Ge_i^× in rhombohedral Si2CGe (R3m, rhombohedral) (28-atom cell) was studied in AM05, where its electronic DOS in a window of about ±0.4 eV centered on the Fermi energy equals 0.202 states/eV per atom.